DFT results

WC predicts that Ca3Ag3As2Sb (P-62m, no. 189) (remark: doubtful: it includes the strain energy of another functional's geometry) has a formation energy of -0.79 eV/atom.

r2SCAN gives Ru2CoNi2Al3 (R3m, no. 160) a formation energy of -0.51 eV/atom.

LDA predicts that Sc2Te2ClBr (Cm, no. 8) (remark: doubtful: it includes the strain energy of another functional's geometry) has a formation energy of -1.51 eV/atom.

PBEsol gives RbKCsP (P6_3mc, no. 186) a formation energy of -0.16 eV/atom.

SevenNet-0+D3(BJ) (machine-learned potential) predicts that O2IF (Cc, no. 9) has a formation energy of -0.85 eV/atom.

PET-OMAD-S (machine-learned potential) gives W2Ge3 (C2/m, no. 12) a formation energy of 0.18 eV/atom.

r2SCAN predicts that Sr4Ni5Pd3Sn2Ge6 (Fmm2) has a formation energy of -0.54 eV/atom.

RPA@r²SCAN gives Ti6RhPd (Pm-3) a formation energy of -0.35 eV/atom.

r²SCAN+SOC gives LaAu5 (F-43m, no. 216) a formation energy of -0.54 eV/atom.

PET-OMAD-S (machine-learned potential) gives Ir2RhTe8 (P-1, no. 2) a formation energy of -0.28 eV/atom.

r2SCAN predicts that BaCaNi2Si2 (P4mm, no. 99) has a formation energy of -0.53 eV/atom.

SevenNet-0 (machine-learned potential) predicts that FeTi2Ga2 (P4/mbm) has a formation energy of -0.34 eV/atom.

HSE06 gives Ti3VAl2N2 (P-3m1, no. 164) (remark: doubtful: it includes the strain energy of another functional's geometry) a formation energy of -1.18 eV/atom.

PBEsol gives Rb4ZrTiBi4 (I222, no. 23) a formation energy of -0.29 eV/atom.

PBE predicts that NbCr2Rh3 (Pmma, no. 51) has a formation energy of -0.16 eV/atom.

HSE06 gives Rh2Cu3Pt3 (C222, no. 21) (remark: doubtful: it includes the strain energy of another functional's geometry) a formation energy of -0.06 eV/atom.